Computed values

* Hf5Al2C3 (R-3m): SCAN (remark: doubtful) near-Fermi-level density of states (DOS, window half-width ≈ 0.2 eV) 0.233 states/eV per atom
* ordered Sn$_{0.5}$Ge$_{0.5}$ (R3m), +3% biaxial strain in the (0001) plane, other dimensions held: RPBE near-Fermi-level density of states (DOS, window half-width ≈ 0.2 eV) 0.167 states/eV per atom
* lithium osmium oxide LiOsO$_3$ (R$\bar{3}$c): LDA near-Fermi-level density of states (DOS, window half-width ≈ 0.2 eV) 0.530 states/eV per atom
* magnesium tin nitride MgSnN$_2$ (P$\bar{6}$m2): WC (remark: doubtful) near-Fermi-level density of states (DOS, window half-width ≈ 0.2 eV) 0.054 states/eV per atom
* nickel tin antimonide Ni$_3$Sn$_2$Sb$_2$ (C2/m): PBEsol near-Fermi-level density of states (DOS, window half-width ≈ 0.2 eV) 0.423 states/eV per atom
* TaNbWC3 (P3m1), -2.25% uniaxial strain along [0001]: r²SCAN near-Fermi-level density of states (DOS, window half-width ≈ 0.2 eV) 0.370 states/eV per atom, strain energy per atom 7.353 meV atom⁻¹, uniaxial normal stress (compression negative) -9.913 GPa
* nickel sulfide Ni$_3$S$_2$ (R32): WC near-Fermi-level density of states (DOS, window half-width ≈ 0.2 eV) 0.416 states/eV per atom
* strontium copper antimonide SrCu$_2$Sb$_2$ (P$\bar{3}$m1): optB88-vdW near-Fermi-level density of states (DOS, window half-width ≈ 0.2 eV) 0.478 states/eV per atom
* Ag6GaSb (Pmm2), -0.75% uniaxial strain along [100]: PBEsol near-Fermi-level density of states (DOS, window half-width ≈ 0.2 eV) 0.284 states/eV per atom, strain energy per atom 0.224 meV atom⁻¹, uniaxial normal stress (compression negative) -0.574 GPa
* niobium chromium carbide NbCr$_2$C$_3$ (P$\bar{6}$2m), at 10 GPa: r2SCAN+rVV10 near-Fermi-level density of states (DOS, window half-width ≈ 0.2 eV) 0.530 states/eV per atom
* FeBC (P6$_3$mc), on the lattice of OsBC: PBE near-Fermi-level density of states (DOS, window half-width ≈ 0.2 eV) 0.313 states/eV per atom, spin polarisation near the Fermi level -38.36 %, largest local magnetic moment (spin contribution) 2.741 μB
* ReSSe (P6$_3$mc), at 2 GPa: r²SCAN (remark: doubtful: the k-mesh, or the interpolation on it, may be too coarse) near-Fermi-level density of states (DOS, window half-width ≈ 0.2 eV) 0.680 states/eV per atom